Compound & Space group & Theory & ΔH_f [eV atom⁻¹] \\
\hline
CsGaCdBr6 & P312 & MACE-MPA-0 (machine-learned potential) & -1.21 \\
PdAuIn2 & Fm-3m & DFT (LDA) & -0.31 \\